DFT results

When Sr₈AgBi₅ [#82] is calculated with r²SCAN+rVV10, the Vzz at the Ag nucleus is -1.53 ×10²¹ V/m² and the ηQ(Ag) is 0.00. When YbNi3Ga2 [P6/mmm] is calculated with r2SCAN, the Vzz at the Ga nucleus is -8.83 ×10²¹ V/m², the ηQ(Ga) is 0.56, the abs(CQ) for Ga is 36.5 MHz and the highest-frequency Ga NQR line is 19.2 MHz. We ran r2SCAN on Sr2MgSbO6 [R-3] and found that its Vzz at the Sr nucleus is 1.17 ×10²¹ V/m², its ηQ(Sr) is 0.01, its abs(CQ) for Sr is 8.60 MHz, its highest-frequency Sr NQR line is 1.43 MHz, its Vzz at the Mg nucleus is 0.09 ×10²¹ V/m² and its ηQ(Mg) is 0.01. We ran r²SCAN+rVV10 on K₈AuI₃Br₄ [#166] and found that its Vzz at the I nucleus is -2.66 ×10²¹ V/m², its ηQ(I) is 0.73, its abs(CQ) for I is 44.2 MHz and its highest-frequency I NQR line is 12.2 MHz.